{"compound": "a Se vacancy with added O near the interface of amorphous HfO2 on monolayer WSe2", "system": "1.6 Å into the monolayer WSe2 from interface 1", "method": "HSE06+D3(BJ)", "remark": "one site in one model; one charge is only metastable; this method missed its lab check", "defect level (0/-2) above the valence band edge of monolayer WSe2 [eV]": 2.02}
{"compound": "non-bridging O bonded to one Al near the a-Al2O3/1L WSe2 interface", "system": "depth in a-Al2O3 = 1.2 Å, relative to interface 2", "method": "HSE06+D3(BJ)", "remark": "one site in one model; one charge is only metastable; the defect moves or rebonds away from this site; not converged with the cell's size; this method missed its lab check", "defect level (+1/-1) above the valence band edge of monolayer WSe2 [eV]": -1.04, "transition level below conduction band of monolayer WSe2 (+1/-1) [eV]": 2.79, "+1/-1 trap level above the valence band edge of amorphous Al2O3 [eV]": 1.18, "energy from the +1/-1 transition level up to the amorphous Al2O3 CBM [eV]": 4.26}